DFT results

zincblende ZnS (ε_biax = +1% in the (001) plane) was studied in DFT (PBEsol) (remark: doubtful), where its average in-plane normal stress (+ tensile, − compressive) equals 0.679 GPa.